compound, symmetry, case, functional, remark, result
anatase TiO2 with 1 Be for Ti and 2 interstitial H in 16 formula units, -, "lowest arrangement found, stress-free, space group P1, the ideal anatase cell's axes a ≤ b", LDA, the same calculation in r2SCAN+rVV10 missed its lab check, a-axis soft-mode frequency 258 cm⁻¹; frequency of the soft mode polarized along b 254 cm⁻¹; c-axis soft-mode frequency 341 cm⁻¹; a-axis soft-mode contribution normalized to the a-axis ionic dielectric constant 0.15; soft-mode fraction of the ionic dielectric constant along b 0.29; relative contribution of the soft mode to the lattice dielectric constant along c 0.17
a 5-atom Cu cluster on Pt(111), -, unreacted with the surface, GGA-PBEsol, the same calculation in r2SCAN+rVV10 missed its lab check, energy of the heaped or upright form less the flat-lying form 0.85 eV
Si₂₈B₆P₄O₇₅ model of BPSG with three B and two P for every 14 Si, -, "one Xe atom, most favorable site in one cell, center to nearest glass atom 2.95 Å before insertion, shortest contact after insertion 3.20 Å for Xe–O", rev-vdW-DF2 on r²SCAN+rVV10 geometries, not checked against measurements; the glass is a bond-switching model, "ΔE_sol (free gas → dissolved state, negative if exothermic) -0.04 eV"
ε-Au₃In, -, "(001)-oriented top face, current lying in the (001) plane and normal to [100], single-crystalline, specularity p = 0, a axis shorter than b", r²SCAN + a Boltzmann size-effect model, not checked against measurements; its bulk resistivity comes from a calculation that missed its lab check, electrical resistivity as a 5 nm thin film at 295 K 19.2 μΩ cm; electrical resistivity as a 10 nm thin film at 295 K 15.9 μΩ cm; electrical resistivity as a 20 nm thin film at 295 K 13.9 μΩ cm
"Zr-doped monoclinic HfO₂ (space group P21/c), 75% of cation sites, with the dopants filling adjacent cation planes one after another normal to the b axis of the polar phase", -, fully relaxed Zr₂₄Hf₈O₆₄ supercell, HSE06 on r²SCAN+rVV10 geometries, not checked against measurements, "highest occupied state relative to that of the ferroelectric Pca2_1 phase (anion alignment) 0.01 eV; conduction-band-minimum shift from the polar Pca21 phase's value, anion-aligned -0.31 eV"
fcc Cu(111) / Ca-terminated CrB-type CaSi(010) junction, -, "bottom → top, 6:2 surface cells, ε_max = 1.9%, close-packed rows ∥", r²SCAN + Landauer transport, "this method missed its lab check on sharp joins of pure metals; an idealized interface; sensitive to the cell, as the crystal has few channels; a lower structure may exist", specific resistance 7.22 fΩ m²; average probability that an electron coming from the lower Cu is reflected 91.4 %; mean backscattering probability for electrons from the upper CaSi 46.5 %; Landauer conductance per unit area 0.09556 ×10¹⁵ S/m²
a free-standing (111) film of 5 cation layers cut from polar orthorhombic (Pca21) Hf0.5Zr0.5O2, -, "polar axis c, Hf and Zr in alternate planes, 1×2 cell, with 1 × (OH⁻ added on the positive face and H⁺ added on the negative face) per 91 Å² cell", r²SCAN+rVV10, not checked against measurements, "relaxation of the metal-layer spacing d_1,2 compared with the bulk crystal (first layer on the positive side of the polarization) 0.5 %; relaxation of the metal-layer spacing d_2,3 compared with the bulk crystal (first layer on the positive side of the polarization) 0.1 %; relaxation of the metal-layer spacing d_3,4 compared with the bulk crystal (first layer on the positive side of the polarization) 0.2 %; relaxation of the metal-layer spacing d_4,5 compared with the bulk crystal (first layer on the positive side of the polarization) -0.2 %"
H₂ adsorbed on the Si-terminated Mo₃Si(110) surface, -, -, detailed balance with unit sticking on optB88-vdW//rev-vdW-DF2, the same calculation in rev-vdW-DF2 missed its lab check on binding energies, log10 of the rate constant for desorption in s⁻¹ at 200 °C 12.2; log10 of the rate constant for desorption in s⁻¹ at 300 °C 12.6; log10 of the rate constant for desorption in s⁻¹ at 400 °C 12.9
an N dangling bond (backed by three Ga) with O in place of the N near the interface of Si3N4 on the polar faces of GaN, -, "1.0 Å into the GaN from interface 2, the N face, (000-1), of GaN against Si3N4", HISS, one site in one model; not checked against measurements, passivation reaction energy (negative if exothermic) exchanging atoms with O2 molecules and N2 molecules (Fermi level at mid-gap of GaN) -4.14 eV
the gas-phase dissociative ionization e⁻ + Ru(allyl)Br(CO)3 → Ru(allyl)Br(CO)2⁺ + CO + 2 e⁻, -, -, r²SCAN-D4//ωB97X-D3(BJ), not checked against measurements, thermodynamic energy threshold E_thr at 0 K 9.64 eV
AlH3 adsorbed on Rh(111), -, -, r²SCAN+rVV10//rev-vdW-DF2, the same calculation in rev-vdW-DF2 missed its lab check on binding energies; the slab's lower magnetic state isn't used, "G_ads (harmonic), 10 Pa, 200 °C -3.06 eV; G_ads (harmonic), 10 Pa, 300 °C -2.83 eV; G_ads (harmonic), 10 Pa, 400 °C -2.60 eV"
perovskite SrHfO3 with 1 Ga for Hf and 1 F for O in 8 formula units, -, "lowest arrangement found, stress-free, space group P1, pseudocubic axes a ≤ b ≤ c", PBEsol on r²SCAN+rVV10 geometries, not checked against measurements, "avg. F Born effective charge (BEC, aa component) -1.32 e; mean Born charge of fluorine in the b direction -1.25 e; mean F Born charge Z* parallel to the c axis -2.32 e"
amorphous phase of In-Ga-Zn-O with 2:1:1 cation stoichiometry, -, "Ga atom (bonded to 4 O; 2.41 Å from the defect) at interstitial H (charge +1; as a hydroxyl; nearest metals Ga at 2.4 Å, In at 2.5 Å, Zn at 2.6 Å, In at 2.6 Å and Zn at 3.0 Å)", HSE06 on r²SCAN geometries, such values missed their lab check; a learned potential made the glass, ⁷¹Ga QCC (C_Q) 11.1 MHz
gas-phase dissociative ionization e⁻ + BMe2(OH) → BMe2⁺ + OH + 2 e⁻, -, -, r²SCAN-D4//ωB97X-D3(BJ), not checked against measurements, thermodynamic energy threshold E_thr at 0 K 12.22 eV
orthorhombic Sc₃Cu₄Ge₄, No. 71, "structure optimized with r2SCAN, axes chosen so that c > b > a", GGA-PBEsol, -, ρ₀λ product along a (constant mean free path approximation) 22.5 ×10⁻¹⁶ Ω m²; ρλ along the b axis at constant λ 26.2 ×10⁻¹⁶ Ω m²; ρ₀λ product along c (constant mean free path approximation) 47.2 ×10⁻¹⁶ Ω m²; resistivity-mean free path product ρλ in the constant-λ approximation (from the orientationally averaged conductivity) 28.9 ×10⁻¹⁶ Ω m²
clean W(110) surface, -, "reaction MoF6 → MoF5* + F* at a full inhibitor layer of bis(dimethylamino)dimethylsilane (bound by SiMe2(NMe2)2 → SiC4H12N* + C2H6N*; 1.3 per nm²), supercell area of 1.48 nm²", rev-vdW-DF2//r²SCAN+rVV10, "not checked against measurements; other bonds change too; the inhibitors move aside, over an unknown barrier", adsorbed-product state energy with respect to the isolated reactants -3.56 eV
shandite-type Ni₃Sn₂S₂, -, geometry optimized at the r²SCAN level, LAK + Boltzmann transport with a constant relaxation time, the same calculation in r2SCAN missed its lab check on Hall coefficients for a constant mean free path, "ordinary low-field Hall coefficient R_H for B ∥ a at 295 K (negative for electrons) -6.84 ×10⁻¹⁰ m³/C; ordinary Hall coefficient R_0 in the low-field limit (T = 295 K, H ∥ c, negative for electrons) -10.4 ×10⁻¹⁰ m³/C; low-field ordinary Hall constant at 295 K, averaged over field directions (positive if hole-like) -8.03 ×10⁻¹⁰ m³/C"
F-43m InP host with germanium incorporated at 3.12% of the phosphorus lattice positions (6.1×10²⁰ cm⁻³), -, "periodically arranged neutral impurities, cell dimensions from r2SCAN+rVV10 for the undoped crystal, no spin-orbit interaction", HSE06 on r²SCAN geometries, "this method missed its lab check; the mass is rough, as the band is strongly mixed", m*_opt (holes) 0.495 m_e; unscreened plasma frequency 1.31 eV
the gas-phase dissociative ionization e⁻ + LaCl2(SMe) → LaCl2 + SMe⁺ + 2 e⁻, -, -, PBE0-D3(BJ)//ωB97X-D3(BJ), not checked against measurements, thermodynamic energy threshold E_thr at 0 K 12.78 eV
(0001)-oriented wurtzite Al₀.₈₆Sc₀.₁₄N between shorted (111)-oriented platinum electrodes, -, "t_FE = 8 cation layers, ordered alloy (minority-cation zigzag chains), Pt (fcc) strained to the FE, abrupt interfaces, single domain", PBEsol on r²SCAN+rVV10 geometries, the same calculation in r2SCAN+rVV10 missed its lab check; includes any change in the interface's bonding, change in the interfacial barrier E_C − E_F on ferroelectric switching (P away from minus toward the electrode) -0.21 eV
gas-phase dissociation InMe2Et → InMeEt + CH3, -, -, CCSD(T)//ωB97X-D3(BJ), not checked against measurements, dissociation energy at 0 K 2.70 eV
wurtzite AlN alloyed with Gd at 8.33% of the cation sites, -, "(0001) film, +3% biaxial strain, one Al₄₄Gd₄N₄₈ SQS", r²SCAN+rVV10, not checked against measurements, "ε_11^S (static, ⊥ c) 9.18; static dielectric constant parallel to c at constant strain, ε_∥^S 11.11"
dissociation of adsorbed CH₂ into CH* and H* on Si-terminated NiSi₂(111), -, -, rev-vdW-DF2, not checked against measurements, "surface reaction energy ΔE, each adsorbate in its own cell 0.52 eV"
amorphous ternary oxide containing indium and gallium in a mole ratio of 1 to 1, -, "O atom (of a hydroxyl; neighbours In at 2.07 Å (which has 4 O), In at 2.18 Å (5 O); H at 0.981 Å; 0.98 Å from the defect) at interstitial H (charge +1; as a hydroxyl; nearest metals In at 2.6 Å, In at 2.7 Å, Ga at 2.8 Å, In at 2.8 Å and Ga at 2.9 Å)", HSE06 ΔSCF on r²SCAN geometries, "a learned potential made the glass; without the cell's charged background, about 0.2 eV higher per unit of positive charge", O 1s binding energy relative to the average for oxygen in the defect-free film 1.34 eV
dimerized Si(100)-(2×1) slab with one Si–NH₂ and one Si–H bond per dimer (all Si–NH₂ on the same side of the row), -, "gain peak (mostly the Si-H stretch of SiH bonded to three Si) in the infrared difference spectrum (after less before, reacting groups only, field normal to the surface, 20 cm-1 line width) of the step N-H* + HfCl4 → N-HfCl3* + HCl, simulation cell of 1.2 nm²", r²SCAN+rVV10, "not checked against measurements; this method's intensities are noisy on Si and Ge, and weak ones by twofold or more; the product may have lower forms", "gain in integrated IR intensity per cell, taken as that of one line of matching height 20 km/mol"
3L-WSe₂ in the AbA/BcB/CaC configuration, -, "planes listed from the bottom, A/B/C for anions, doped via symmetric top and back gates, Fermi-Dirac smearing of 300 K, atomic coordinates frozen", r²SCAN+rVV10, not checked against measurements, fraction of the added charge held by layer 1 from the bottom with the stack doped to 1×10¹³ electrons per cm² 0.38; fraction of the added charge held by layer 2 from the bottom with the stack doped to 1×10¹³ electrons per cm² 0.43; fraction of the added charge held by layer 3 from the bottom with the stack doped to 1×10¹³ electrons per cm² 0.19; fraction of the added charge held by layer 1 from the bottom with the stack doped to 3×10¹³ electrons per cm² 0.38; fraction of the added charge held by layer 2 from the bottom with the stack doped to 3×10¹³ electrons per cm² 0.37; fraction of the added charge held by layer 3 from the bottom with the stack doped to 3×10¹³ electrons per cm² 0.25
delta-Pd₂Al₃, -, geometry optimized at the r²SCAN level, PBEsol + Boltzmann transport with a constant relaxation time, the same calculation in r2SCAN missed its lab check on Hall coefficients for a constant mean free path, "ordinary low-field Hall coefficient R_H for B ∥ a at 295 K (negative for electrons) 2.65 ×10⁻¹⁰ m³/C; ordinary Hall coefficient R_0 in the low-field limit (T = 295 K, H ∥ c, negative for electrons) 3.69 ×10⁻¹⁰ m³/C; low-field ordinary Hall constant at 295 K, averaged over field directions (positive if hole-like) 3.00 ×10⁻¹⁰ m³/C"
amorphous ternary oxide containing gallium and zinc in a mole ratio of 5 to 1, -, "O vacancy holding one H (charge 0; as H on metal; the missing O was bonded to 3 Ga; nearest metals Ga at 1.7 Å, Ga at 1.8 Å, Ga at 2.4 Å, Ga at 3.4 Å and Ga at 3.7 Å)", HSE06 on r²SCAN geometries, not checked against measurements; a learned potential made the glass; this form is never the stable one in HSE06, "square root of the second central moment of the full EPR spectrum due to In, Ga and H hyperfine interactions 52.8 mT; second-moment width √M_2 of the full In, Ga and H ESR hyperfine envelope omitting the nucleus with the largest share of M_2 24.1 mT; spin participation ratio (as a fraction of a cell of about 170 atoms) 0.040"
hexagonal SiC, No. 186, "one Al atom replacing one Si atom at the (5,3)-type triple Shockley SF on (0001), 4H polytype, Zhdanov notation read towards the Si face, charge state -1", HSE06 on r²SCAN geometries (VASP), not checked against measurements; uncertain by about 0.01 eV from the potential step across the fault, "segregation energy (on the site nearest the fault plane, negative if bound, from the bulk's hexagonal site, from the side of the polar fault on which the guest's energy is lower) 0.134 eV; segregation energy (on the lowest site near the fault, negative if bound, from the bulk's hexagonal site, from the side of the polar fault on which the guest's energy is lower) 0.065 eV"
amorphous HfO₂ surface with an OH density of 6.7 nm⁻², -, "reaction EtOH → OEt* + H* (by O-H scission; EtOH = ethanol), surface cell area 1.19 nm², p = 10 Pa", transition-state theory on r²SCAN+rVV10, "this method missed its lab check on sticking probabilities; one patch of a glass that a learned potential made; the product can fall back, so it assumes a further step that takes 1 s; with estimated vibrations", "log10 of the net turnover frequency in s⁻¹ at 150 °C, neglecting competing reactions -1.2; log10 of the net turnover frequency in s⁻¹ at 250 °C, neglecting competing reactions -3.3; log10 of the net turnover frequency in s⁻¹ at 350 °C, neglecting competing reactions -4.9; log10 of the net turnover frequency in s⁻¹ at 450 °C, neglecting competing reactions -6.1"
surface reaction MoO(NH₂)Cl₃(ads) → MoOCl₃(ads) + NH₂(ads) on Mo/N-terminated β-Mo₂N(001), -, -, harmonic transition-state theory on RPBE//rev-vdW-DF2, -, "log10 of the forward rate coefficient in s⁻¹ at 200 °C 4.2; log10 of the forward rate coefficient in s⁻¹ at 300 °C 5.8; log10 of the forward rate coefficient in s⁻¹ at 400 °C 6.9; log10 of the site-normalized backward rate constant in s⁻¹ at unit coverages, 300 °C 5.8"
reaction CH3* → CH2* + H* on Al-terminated θ-CuAl2(001) precovered with 8.2 CH3 per nm², -, A = 1.46 nm², RPBE//rev-vdW-DF2, "the surface itself rearranges; the layer rearranges into a higher form than its reference, and a lower one may exist", activation energy (E_a) relative to the adsorbed reactant state 1.76 eV; reverse activation barrier from the separately adsorbed products 1.55 eV; difference in gas-referenced transition-state energy between the covered and clean surfaces (covered − clean) 1.67 eV